Simulation summary

* C16H14N4NiO6S4 (space group P-1): r²SCAN+rVV10 average Bader volume per Ni atom 13.0 Å³, average Bader volume per C atom 8.8 Å³, average Bader volume per O atom 17.3 Å³, average Bader volume per N atom 15.0 Å³, average Bader volume per H atom 4.0 Å³, average Bader volume per S atom 25.6 Å³
* Y3P2Te (space group P63/mmc): r²SCAN+rVV10 average Bader volume per Y atom 15.6 Å³, average Bader volume per P atom 31.1 Å³, average Bader volume per Te atom 39.1 Å³
* MgIn₂Ga₉ (space group P4/mmm): r²SCAN average Bader volume per Mg atom 6.1 Å³, average Bader volume per In atom 23.5 Å³, average Bader volume per Ga atom 20.5 Å³
* LiTlNiF₆ (space group P4₂nm): r²SCAN+U average Bader volume per Li atom 3.1 Å³, average Bader volume per Tl atom 14.9 Å³, average Bader volume per Ni atom 8.8 Å³, average Bader volume per F atom 14.0 Å³
* Sc3Au2Al4 (space group C2/m): r²SCAN average Bader volume per Sc atom 11.7 Å³, average Bader volume per Au atom 32.6 Å³, average Bader volume per Al atom 16.4 Å³
* Mn₃GeC (space group Cmcm): r²SCAN average Bader volume per Mn atom 10.6 Å³, average Bader volume per Ge atom 17.4 Å³, average Bader volume per C atom 9.9 Å³
* Sc₂NiGa₅ (space group I4/mmm): r²SCAN average Bader volume per Sc atom 10.8 Å³, average Bader volume per Ni atom 16.5 Å³, average Bader volume per Ga atom 17.9 Å³
* Cs₂UI₄Cl₂ (space group C2/m): r²SCAN+U average Bader volume per Cs atom 41.9 Å³, average Bader volume per U atom 20.9 Å³, average Bader volume per I atom 53.7 Å³, average Bader volume per Cl atom 36.3 Å³